{"formula": "PtNb2S4Se2", "sg": "C2/m", "case": "sheet, 1 layer", "xc": "r2SCAN+SOC", "remark": "doubtful: it includes the strain energy of another functional's geometry", "E_f [eV/atom]": -0.92}